DFT results

SrEuCa12 in R-3
functional: r²SCAN
calculated energy band gap: 0.00 eV

Ba4GeBr4 in C2/m
functional: GLLB-SC
calculated energy band gap: 1.52 eV